Calculated properties

Mo2NbTi in Imm2, no. 44, (001) in-plane biaxial strain of -1.5% by PBE => lattice constant a 3.144 Å, lattice constant b 4.407 Å, lattice constant c 9.348 Å, density 8.530 g/cm³, mean distance to the nearest neighbour 2.708 Å, shortest distance from Ti to its first shell of neighbours 2.709 Å
Cu5Pd in C2/m, no. 12 by PBE => lattice constant a 13.38 Å, lattice constant b 2.682 Å, lattice constant c 4.477 Å, density 9.231 g/cm³, mean distance to the nearest neighbour 2.568 Å, β of the conventional cell 108.2 °
Sn3WO8 in Pmmm, no. 47, (100) in-plane biaxial strain of +0.5% by PBEsol => lattice constant a 3.161 Å, lattice constant b 6.789 Å, lattice constant c 6.890 Å, density 7.503 g/cm³, mean distance to the nearest neighbour 2.037 Å, shortest distance from W to its first shell of neighbours 1.941 Å
Zn3CdMgS5 in R3m, no. 160 by PBEsol => lattice constant a 3.885 Å, lattice constant c 48.08 Å, density 3.910 g/cm³, mean distance to the nearest neighbour 2.351 Å
Ga5As4Sb in Cm, +4.5% uniaxial strain along [010] by PBEsol => lattice constant a 13.48 Å, lattice constant b 4.276 Å, lattice constant c 9.922 Å, density 5.198 g/cm³, mean distance to the nearest neighbour 2.483 Å, shortest distance from Sb to its first shell of neighbours 2.625 Å
BiSbO4 in Cmmm, -1.6% biaxial strain in the (001) plane by PBEsol => lattice constant a 7.026 Å, lattice constant b 7.223 Å, lattice constant c 3.316 Å, density 7.790 g/cm³, mean distance to the nearest neighbour 2.045 Å, shortest distance from Bi to its first shell of neighbours 2.286 Å
PbTiI6 in R3 by PBE+D3(BJ) => lattice constant a 7.423 Å, lattice constant c 19.27 Å, density 5.507 g/cm³, mean distance to the nearest neighbour 2.812 Å
Ni7Co2Fe3 in P-4m2, no. 115, (001) in-plane biaxial strain of +1.2% by PBEsol => lattice constant a 3.543 Å, lattice constant c 10.21 Å, density 9.021 g/cm³, mean distance to the nearest neighbour 2.448 Å, shortest distance from Co to its first shell of neighbours 2.443 Å, longest distance from Co to its first shell of neighbours 2.505 Å
Sc3Y2N5 in R-3m, no. 166, under uniaxial strain of -1% in the [0001] direction by PBEsol => lattice constant a 3.282 Å, lattice constant c 39.69 Å, density 5.150 g/cm³, mean distance to the nearest neighbour 2.293 Å, shortest distance from N to its first shell of neighbours 2.273 Å, longest distance from N to its first shell of neighbours 2.367 Å
Hf3CN2 in P2/m, no. 10, (100) in-plane biaxial strain of +2% by r2SCAN => lattice constant a 5.521 Å, lattice constant b 3.282 Å, lattice constant c 8.043 Å, density 13.11 g/cm³, mean distance to the nearest neighbour 2.267 Å, shortest distance from Hf to its first shell of neighbours 2.252 Å
sudburyite (PdSb) in P63/mmc, no. 194, under an applied pressure of 4 GPa by PBEsol => lattice constant a 4.043 Å, lattice constant c 5.519 Å, density 9.699 g/cm³, mean distance to the nearest neighbour 2.712 Å, shortest distance from Pd to its first shell of neighbours 2.712 Å, longest distance from Pd to its first shell of neighbours 2.760 Å; vs measured: PdSb (B8_1 (NiAs type), P63/mmc) at ambient pressure: a = 4.078, c = 5.592 Å; PdSb (sudburyite, P63/mmc) at ambient pressure: density 9.41 g/cm³ (X-ray density)
NiRuPd2Ge2 in P-6m2, no. 187, under an applied pressure of 2.5 GPa by PBEsol => lattice constant a 4.162 Å, lattice constant c 5.399 Å, density 10.62 g/cm³, mean distance to the nearest neighbour 2.479 Å, shortest distance from Ni to its first shell of neighbours 2.403 Å, longest distance from Ni to its first shell of neighbours 2.739 Å
CoYF6 in P42/mcm, no. 132 by PBE+U => lattice constant a 4.883 Å, lattice constant c 8.229 Å
MoWS2Se2 in P-6m2, +0.75% biaxial strain in the (0001) plane by PBE+D3(BJ) => lattice constant a 3.235 Å, lattice constant c 12.42 Å, density 7.404 g/cm³, mean distance to the nearest neighbour 2.472 Å, shortest distance from Mo to its first shell of neighbours 2.519 Å, longest distance from Mo to its first shell of neighbours 2.519 Å
NiZrGe2 in Pmn21, no. 31, (001) in-plane biaxial strain of +1% by PBE => lattice constant a 3.988 Å, lattice constant b 6.155 Å, lattice constant c 5.464 Å, density 7.311 g/cm³, mean distance to the nearest neighbour 2.513 Å, shortest distance from Ni to its first shell of neighbours 2.445 Å
PbGe2Te3 in P-3m1, no. 164 by PBE => lattice constant a 4.353 Å, lattice constant c 10.83 Å, density 6.868 g/cm³, mean distance to the nearest neighbour 3.056 Å, shortest distance from Ge to its first shell of neighbours 3.015 Å, longest distance from Ge to its first shell of neighbours 3.025 Å
cubic SnO2 in Pa-3, no. 205 by PBE => lattice constant a 5.157 Å, density 7.300 g/cm³, mean distance to the nearest neighbour 2.106 Å, shortest distance from O to its first shell of neighbours 2.106 Å, longest distance from O to its first shell of neighbours 2.106 Å; vs measured: SnO2 (cassiterite, P42/mnm): density 7.02 g/cm³ (mean value for mineral)
SiSn in P2/c, no. 13 by PBE => lattice constant a 3.108 Å, lattice constant b 7.911 Å, lattice constant c 3.884 Å, density 5.520 g/cm³, mean distance to the nearest neighbour 2.608 Å, β of the conventional cell 112.3 °
skutterudite CoSb3 by PBE => lattice constant a 9.111 Å, density 7.452 g/cm³, mean distance to the nearest neighbour 2.539 Å; vs measured: a = 9.039 Å (skutterudite, 298 K), density 7.64 g/cm³ (skutterudite)
InAlBi2 in Pmmm by PBE => lattice constant a 3.388 Å, lattice constant b 5.465 Å, lattice constant c 6.171 Å, density 8.134 g/cm³, mean distance to the nearest neighbour 3.086 Å, shortest distance from In to its first shell of neighbours 3.086 Å
Al5InN6 in Cm, no. 8 by r2SCAN => lattice constant a 11.66 Å, lattice constant b 3.165 Å, lattice constant c 7.519 Å, density 4.129 g/cm³, mean distance to the nearest neighbour 1.901 Å, β of the conventional cell 104.6 °
zinc blende CdTe in F-43m, no. 216, (111) in-plane biaxial strain of +2% by PBE => lattice constant a 6.675 Å, density 5.364 g/cm³, mean distance to the nearest neighbour 2.871 Å, shortest distance from Cd to its first shell of neighbours 2.871 Å, longest distance from Cd to its first shell of neighbours 2.898 Å, strain normal to the (111) plane -1.503 %; vs measured: unstrained CdTe (F-43m): density 5.86 g/cm³ (300 K); unstrained CdTe (zincblende, F-43m): a = 6.482 Å (298 K)
TiZrSe4 in P-4m2, no. 115, under an applied pressure of 1 GPa by PBEsol => lattice constant a 4.482 Å, lattice constant c 6.477 Å, density 5.806 g/cm³, mean distance to the nearest neighbour 2.606 Å, shortest distance from Se to its first shell of neighbours 2.575 Å, longest distance from Se to its first shell of neighbours 3.363 Å
InZn3PAs2 in P-6m2, no. 187 by PBE => lattice constant a 3.992 Å, lattice constant c 10.94 Å, density 5.408 g/cm³, mean distance to the nearest neighbour 2.512 Å
Zr2SrBaO6 in Cmcm, no. 63, (001) in-plane biaxial strain of +0.8% by r2SCAN => lattice constant a 8.369 Å, lattice constant b 8.433 Å, lattice constant c 8.266 Å, density 5.731 g/cm³, mean distance to the nearest neighbour 2.231 Å, shortest distance from O to its first shell of neighbours 2.096 Å
Ga2In2P3As in R3m, no. 160, (0001) in-plane biaxial strain of -1.5% by PBEsol => lattice constant a 3.971 Å, lattice constant c 40.13 Å, density 4.880 g/cm³, mean distance to the nearest neighbour 2.421 Å, shortest distance from As to its first shell of neighbours 2.434 Å, longest distance from As to its first shell of neighbours 2.539 Å
HfSi3O8 in P2, no. 3 by PBE => lattice constant a 4.401 Å, lattice constant b 5.147 Å, lattice constant c 4.742 Å, density 6.056 g/cm³, mean distance to the nearest neighbour 1.793 Å, β of the conventional cell 94.20 °
ScIn3O6 in R3, no. 146 by PBE => lattice constant a 5.508 Å, lattice constant c 14.67 Å, density 6.273 g/cm³, mean distance to the nearest neighbour 2.121 Å, shortest distance from O to its first shell of neighbours 2.084 Å, longest distance from O to its first shell of neighbours 2.298 Å
Ta2HfC3 in I4/mmm, no. 139 by PBEsol => lattice constant a 3.179 Å, lattice constant c 13.44 Å, density 14.09 g/cm³, mean distance to the nearest neighbour 2.225 Å
Cu2Ag2Cl3Br in Pmm2, no. 25 by PBE => lattice constant a 3.720 Å, lattice constant b 5.618 Å, lattice constant c 7.777 Å, density 5.405 g/cm³, mean distance to the nearest neighbour 2.608 Å
AlGa3O6 in R3, no. 146 by PBEsol => lattice constant a 4.948 Å, lattice constant c 13.34 Å, density 5.849 g/cm³, mean distance to the nearest neighbour 1.908 Å, shortest distance from Ga to its first shell of neighbours 1.922 Å, longest distance from Ga to its first shell of neighbours 2.100 Å
Al2GaPAs2 in P3m1, no. 156, (0001) in-plane biaxial strain of +1% by PBEsol => lattice constant a 4.001 Å, lattice constant c 9.657 Å, density 3.777 g/cm³, mean distance to the nearest neighbour 2.418 Å, shortest distance from P to its first shell of neighbours 2.366 Å, longest distance from P to its first shell of neighbours 2.419 Å